Calculated properties

CuHg3Se4 [I-42m] by DFT (PBEsol) -> net magnetization 0.0 μ_B/atom
ThCo2Sn2 [P4/nmm] by r2SCAN meta-GGA -> net magnetization 0.0 μ_B/atom
YNbSi [P4/nmm] by r2SCAN meta-GGA -> net magnetization 0.2 μ_B/atom
Ba2HfS4 [I4/mmm] by r2SCAN meta-GGA -> net magnetization 0.0 μ_B/atom
YCrB4 [Pbam] by r2SCAN meta-GGA -> net magnetization 0.0 μ_B/atom
Ta5Mo3 [P4/mmm] by r2SCAN meta-GGA -> net magnetization 0.0 μ_B/atom
Hf4CO [P2/m] by r2SCAN meta-GGA -> net magnetization 0.0 μ_B/atom
Ba7Bi3O2 [I4/mmm] by rev-vdW-DF2 -> net magnetization 0.0 μ_B/atom
Cu6Zn3Sn3Se4S8 [Cm] by r2SCAN meta-GGA -> net magnetization 0.0 μ_B/atom
Ru5Rh4 [I4/mmm] by r²SCAN+rVV10 -> net magnetization 0.0 μ_B/atom
Sr2V3O9 [Cc] by r²SCAN+U -> net magnetization 0.0 μ_B/atom
Nd2BiSb [R-3m] by r²SCAN+rVV10 (remark: 4f moments left out) -> net magnetization 0.0 μ_B/atom